With ωB97X-D3(BJ), we obtain for the transition state of the gas-phase protolysis PtF6 + (CH3)3CNH2 → Pt((CH3)3CNH)F5 + HF (triplet path) a H-F distance (forming bond) of 0.97 Å and a H-F Mayer bond order (forming bond) of 0.84.
Calculations on a Mg–Ge defect pair (Mg_Ga–Ge_Ga) in monoclinic Ga2O3 (charge 0, on the Ga site with 4 O at 1.84 to 1.87 Å and the Ga site with 6 O at 1.94 to 2.07 Å, atom: O with 1 Ge at 1.74 Å, 1 Ga at 1.98 Å and 1 Mg at 2.08 Å, 1.7 Å from the defect) with r2SCAN ΔSCF (remark: such values missed their lab check) yield a core-level O 1s binding-energy shift (relative to the same site in the perfect crystal) of 0.36 eV, a core-level O 1s binding-energy shift (relative to the mean over O's sites in the perfect crystal) of 0.14 eV, an initial-state part of the O 1s shift (relative to the same site in the perfect crystal) of 0.20 eV and a final-state (screening) part of the O 1s shift (relative to the same site in the perfect crystal) of 0.16 eV.
Calculations on O_i point defect near the interface of a-ZrO2 on a-Al2O3 (0.2 Å into the amorphous Al2O3 from interface 2, bonded to 1 Al + 1 O + 2 Zr at charge 0, bonded to 2 Al + 1 Zr at charge -2) with hybrid DFT (HSE06) (remark: one site in one model; the defect moves or rebonds away from this site; not converged with the cell's size; its depth differs with its charge; this method missed its lab check) yield a transition level above valence band of amorphous ZrO2 (0/-2) of 2.01 eV, a transition level below conduction band of amorphous ZrO2 (0/-2) of 3.05 eV, a transition level above valence band of amorphous Al2O3 (0/-2) of 1.62 eV and a transition level below conduction band of amorphous Al2O3 (0/-2) of 3.82 eV.
With rev-vdW-DF2, we obtain for the reaction Mo((CH3)3CN)2(N(CH3)2)2* → Mo((CH3)3CN)2(CH3NCH2)(N(CH3)2)* + H* on Mo(110) precovered with 2.3 (CH3)3CN per nm² (1.75 nm² cell) a zero-point correction to the forward barrier of -0.16 eV.
Calculations on one impact of a neutral 25 eV H atom on restructured a-Si3N4 with NH2 and NH (incident along the normal, aimed at a point 0.1 Å from the highest Si atom, on a line that passes 0.60 Å from H 0.7 Å above the top and 0.66 Å from N at the top, slab at 0 K, depths below the host's highest atom, negative above it) with r2SCAN molecular dynamics (remark: one trajectory, not a mean; a learned potential made the glass) yield a distance from the projectile to its nearest atom (at 5.9 fs) of 0.98 Å, a distance from the projectile to its nearest atom (at 7 fs) of 1.00 Å, a distance from the projectile to its nearest atom (at 11.2 fs) of 1.16 Å, a distance from the projectile to its nearest atom (at 15.5 fs) of 0.79 Å, a distance from the projectile to its nearest atom (at 15.7 fs) of 0.77 Å and a distance from the projectile to its nearest atom (at 18.1 fs) of 1.91 Å.
Calculations on a short-circuited TiN(111)/Hf0.5Zr0.5O2(001)/TiN(111) capacitor with a polar Pca2_1 film and Ti-terminated electrodes (8 cation planes thick, ordered alloy, rock-salt TiN strained to fit the film, abrupt single-domain model, polarization counted from cubic fluorite, with Ru in place of the metal of the electrode's first plane at its top interface) with TASK on r2SCAN+rVV10 geometries (remark: not checked against measurements; such voltages were far off in lab checks, mostly with the wrong sign) yield a built-in voltage (top electron barrier minus bottom, at zero displacement field) of 1.34 V.
With HSE06 on r2SCAN geometries, we obtain for an In atom (bonded to 6 O; 2.94 Å from the defect) at an O vacancy (charge +2; the missing O was bonded to 2 In and 1 Ga; nearest metals Ga at 2.3 Å, In at 2.5 Å, In at 2.5 Å, Ga at 2.6 Å and In at 2.9 Å) in non-crystalline In-Ga oxide of metal composition In:Ga = 3:1 (remark: such values missed their lab check, which had only other elements; a learned potential made the glass) a quadrupole coupling C_Q of ¹¹⁵In of 243 MHz.
Calculations on the reaction NH3 → NH2* + H* (dissociative adsorption) on GaAs(110) surface without adsorbates (1.35 nm² cell) with transition-state theory on rev-vdW-DF2//r2SCAN+rVV10 (remark: r2SCAN+rVV10 missed its lab check on barriers) yield a log10 of the rate of crossing the barrier in s⁻¹ (from the gas at 1 Torr, per free site, 300 °C) of -4.0, a log10 of the rate of crossing the barrier in s⁻¹ (from the gas at 1 Torr, per free site, 400 °C) of -3.0, a log10 of the rate constant of crossing the barrier in s⁻¹ (from the adsorbed state, 100 °C) of -11.0, a log10 of the rate constant of crossing the barrier in s⁻¹ (from the adsorbed state, 200 °C) of -5.9, a log10 of the rate constant of crossing the barrier in s⁻¹ (from the adsorbed state, 300 °C) of -2.5 and a log10 of the rate constant of crossing the barrier in s⁻¹ (from the adsorbed state, 400 °C) of -0.1.